First-principles data

| Formula | Symmetry | System | Method | Remark | Result |
|---|---|---|---|---|---|
| RuTi | Pm-3m, cubic | Y diffusion by exchange with a vacancy, Ti-site substitutional–vacancy pair, vacancy also on the Ti site | optB86b-vdW on r2SCAN geometries | not checked against measurements | binding energy of the solute–vacancy pair (positive values mean binding) 0.16 eV |
| bare bixbyite Y2O3(111) | - | O atom (bonded to Mo, and to Y of the surface) of intact adsorbed MoO2Cl2, coverage 0.52 per nm² | r2SCAN ΔSCF on r2SCAN+rVV10 geometries | its lab check passed, but had no case like this; partly dissociated, with a bond stretched by over 18%; at best metastable, as a reacted form is lower; less sure, as electrons probably drifted into a level that the hole pulls down | E_B(O 1s) (adsorbate-free surface E_vac = 0, calibrated to one experimental line) 535.88 eV; ΔE_B(O 1s) relative to the substrate line 2.08 eV; core-hole screening contribution to the O 1s BE shift relative to the substrate signal -0.21 eV |
| HfF4 (-111) surface | - | reaction Hf* + F* + C2H6(g) → Hf(C2H5)* + HF(g) at a top Hf atom (originally bonded to 6 F), 1.78 nm² supercell | HSE06-D3(BJ)//r2SCAN+rVV10 | not checked against measurements | ΔE of ligand uptake 2.23 eV |
| clean (001) surface of InAs in the β2(2×4) structure | - | reaction CCl4(g) → CCl3* + Cl* (dissociative adsorption; CCl3 goes to the As atom and Cl to the In atom) at a threefold atom at the trench's edge and the dimer atom that it bears (bare In and bare As), 2.96 nm² supercell | HSE06-D3(BJ)//r2SCAN+rVV10 | r2SCAN+rVV10 missed its lab check on barriers; its electronic state is in doubt | E_a (relative to the adsorbed state) 0.78 eV; apparent activation energy (TS relative to the separated reactants) 0.14 eV; reverse activation barrier E_a(rev) 2.49 eV; overall energy barrier (largest rise from any state to a later one) 0.78 eV |
| rhombohedral bismuth telluride | R-3m, rhombohedral | Y incorporated on the Bi sublattice (Y(Bi)) | HSE06 | - | closest yttrium–tellurium distance, charge state 0 3.09 Å; yttrium displacement from the lattice site in the 0 charge state 0.17 Å |
| gas-phase transition state leading from RhH(PF3)3 and H2 to the oxidative-addition product RhH3(PF3)3 | - | 2-step reaction in the singlet state, step 2 | ωB97X-D3(BJ) | - | absolute frequency of the imaginary mode 837 cm-1; Σq_Hirshfeld (atoms of reactant 1) 0.05 e |
| SiO2(101) (α-cristobalite, 4.9 single silanols/nm²) | - | band of the Si-O stretch of O bonded to Hf and Si (mixed with the Hf-O stretch of O bonded to Hf and Si; bend of OH bonded to Si; one mode per cell) at the reacting site after the step Si-O-H* + HfCl4 → Si-O-HfCl3* + HCl (earlier: SiCl4 binds at O-H and loses Cl as HCl, then H2O replaces the grafted group's Cl with OH, releasing HCl (three times)), 1.6 nm² surface cell | rev-vdW-DF2 | the product may have lower forms | mean internuclear distance r of the bonds taking part in the stretch 1.642 Å |
| TiN(111)/orthorhombic Hf0.5Zr0.5O2/TiN(111) stack with 5.6 additional O atoms per nm² | - | Ti atom (bonded to 5 N at 2.04 to 2.14 Å; 2.2 Å from the defect's centre; 2.3 Å into the electrode from the electrode's outer plane that the polarization points towards) at an N vacancy (3.5 Å into the electrode from the electrode's outer plane that the polarization points towards) in a stack | LAK ΔSCF on r2SCAN geometries | atoms' shifts narrowly missed their lab check; one small model of the interface; the oxide has a head-to-head domain wall | Ti 2p3/2 core-electron binding energy (CEBE) from the Fermi level, with one-line calibration to experiment 454.76 eV; Ti 2p binding energy shift with respect to the average peak position within the electrode without the defect -0.26 eV |
| amorphous In-Ga oxide (In:Ga = 2:1) | - | O atom (bonded to 2 In and 1 Ga; 3.02 Å from the defect) at an O vacancy (charge 0; the missing O was bonded to 2 In and 2 Ga; nearest metals In at 1.7 Å, Ga at 1.7 Å, In at 2.1 Å, Ga at 2.9 Å and Ga at 3.6 Å) | LAK on r2SCAN geometries | such values missed their lab check; a learned potential made the glass; includes a lasting rearrangement of the glass | ¹⁷O C_Q -3.65 MHz |
| surface reaction CH2C(CH)N* → CH2CCH* + N* over θ-CuAl2(101) (Al/Cu termination) | - | - | rev-vdW-DF2 | not checked against measurements; the surface itself rearranges | surface reaction energy ΔE, each adsorbate in its own cell -0.03 eV |
| the gas-phase ligand exchange SiHCl(CH3)2 + BH3 → SiH2ClCH3 + BH2CH3 | - | - | transition-state theory with Eckart tunneling on PW6B95-D3(BJ)//ωB97X-D3(BJ) | not checked against measurements | log10(k_∞/cm³ molecule⁻¹ s⁻¹) at 100 °C -20.2; log10(k_∞/cm³ molecule⁻¹ s⁻¹) at 200 °C -18.9; log10(k_∞/cm³ molecule⁻¹ s⁻¹) at 300 °C -18.1; log10(k_∞/cm³ molecule⁻¹ s⁻¹) at 400 °C -17.5 |
| diniobium nitride | P-31m, trigonal | In interstitial defect (In(i)) | RPBE on r2SCAN geometries | not checked against measurements; a lower, disordered structure isn't counted; it pushes an atom of N off its site | dissolution energy of In, referenced to bulk In 8.58 eV |